Calculated properties

gas-phase reaction Sc(NMe2)3 + NH3 → Sc(NH2)(NMe2)2 + HNMe2; CCSD(T)//PBE0-D3(BJ) (remark: not checked against measurements; the saddle lies below the separated products; the reactants first form a complex; the barrier from the reactants' complex may be much higher); one-step activation enthalpy at 298 K relative to the separated reactants: -58.2 kJ mol⁻¹
TiP (space group P63/mmc), r2SCAN structure; LAK; resistivity–mean free path product for transport along a, constant-λ approximation: 19.6 ×10⁻¹⁶ Ω m²; resistivity–mean free path product for transport along c, constant-λ approximation: 30.9 ×10⁻¹⁶ Ω m²; resistivity × mean free path (constant MFP, based on direction-averaged conductivity): 22.3 ×10⁻¹⁶ Ω m²
the reaction Co(EtCp)2* + O* → Co(cyclo[C(CHCH3)CHCHCHCH])(EtCp)* + OH* on Co(0001); RPBE//rev-vdW-DF2 (remark: this method puts whole depositions too far uphill); energy change of the surface reaction, each species adsorbed on its own: 1.25 eV
gas-phase dissociation RuEt(CO) → Ru(CO) + C2H5; PBE0-D3(BJ)//ωB97X-D3(BJ) (remark: not checked against measurements); D_0: 2.38 eV